First-principles data

formula & case & theory & remark & stable charge across the gap of Si [e] \\
\hline
OH-containing Si_3≡Si dangling-bond site near the HfSiO4/Si(001) interface & depth 0.6 Å in the Si, lower (001) face against HfSiO4, interface 2 & r2SCAN meta-GGA & one site in one model; shallow levels aren't counted; a lower structure may be missing; its depth differs with its charge & 0.00 \\